First-principles data

When CMoZr₂ [P6̄m2] is calculated with BEEF-vdW, the E_f is -0.23 eV per atom.
When Ba₄SSe₃ [P4/mmm] is calculated with DFT-PBEsol, the theoretical VBM–CBM gap is 1.82 eV.
When CdHg₂Se₂Te [Imm2] is calculated with DFT (r2SCAN), the bulk modulus B0 is 46 GPa.
When Ga7P2Bi3Sb2 [R3m] is calculated with vdW-DF2, the near-Fermi-level density of states (DOS, window half-width ≈ 0.4 eV) is 0.106 states/eV per atom.
When CaLiBi [I4/mmm] is calculated with DFT (r2SCAN), the E_f is -0.81 eV per atom.
When As₄Cd₂GeSi [I4̄2m] is calculated with DFT (r2SCAN), the E_f is -0.10 eV per atom.
When AgN₂P [I4̄2d] is calculated with DFT-PBEsol, the atomic volume is 10.9 A^3/atom.
We ran DFT (LDA) on Ge₃Si₃Sn₂ [Cm] and found that its bulk modulus B0 is 72 GPa.